DFT results

At the DD-RSH-CAM level, Pd replacing Al (Pd_Al) in monoclinic InAl7N8 (space group #8) (ordered alloy, Wyckoff position 2a, coordinated by 4 N at an average distance of 1.91 Å) shows a distance from the Pd atom to its nearest neighbour, N (charge -1) of 2.16 Å, a displacement of the Pd atom from the lattice site (charge -1) of 0.02 Å, a distance from the Pd atom to its nearest neighbour, N (charge -2) of 2.19 Å, a displacement of the Pd atom from the lattice site (charge -2) of 0.09 Å, a distance from the Pd atom to its nearest neighbour, N (charge -3) of 2.24 Å and a displacement of the Pd atom from the lattice site (charge -3) of 0.46 Å.